Formula  Theory  d(C_ads–Hf_surf), shortest [angstrom]  Longest intra-adsorbate C-C bond length [angstrom]
Hf/N-terminated HfN(100) with adsorbed CH3C(CH2)CH2  rev-vdW-DF2  2.49  1.51